Compound; Space group; Method; Result
Zr2Co3Ga; P63/mmc; r2SCAN; "ε2 at 3 eV excluding the intraband (Drude) term 15; ε2 at 5 eV excluding the intraband (Drude) term 8.1"
La4Pd2Sn5; C2/m; r2SCAN; "ε2 at 3 eV excluding the intraband (Drude) term 12; ε2 at 5 eV excluding the intraband (Drude) term 8.0"
Ni5Pt4Au; P4/mmm; r2SCAN; "ε2 at 3 eV excluding the intraband (Drude) term 12; ε2 at 5 eV excluding the intraband (Drude) term 5.4"
La2IrZn3Ga4; P-4m2; r2SCAN; "ε2 at 3 eV excluding the intraband (Drude) term 12; ε2 at 5 eV excluding the intraband (Drude) term 8.8"
LaYPdCu; Amm2; r2SCAN; "ε2 at 3 eV excluding the intraband (Drude) term 9.5; ε2 at 5 eV excluding the intraband (Drude) term 6.7"
PdCuZn3; Pnma; r2SCAN; "ε2 at 0.5 eV excluding the intraband (Drude) term 82; ε2 at 0.75 eV excluding the intraband (Drude) term 28; ε2 at 1 eV excluding the intraband (Drude) term 24; ε2 at 1.25 eV excluding the intraband (Drude) term 14; ε2 at 1.5 eV excluding the intraband (Drude) term 8.3; ε2 at 2 eV excluding the intraband (Drude) term 4.8"
BaCuBi; P-6m2; r2SCAN+rVV10; "ε2 at 3 eV excluding the intraband (Drude) term 11; ε2 at 5 eV excluding the intraband (Drude) term 7.0"
Pd2Pt3B2; C2/m; r2SCAN; "ε2 at 3 eV excluding the intraband (Drude) term 11; ε2 at 5 eV excluding the intraband (Drude) term 6.8"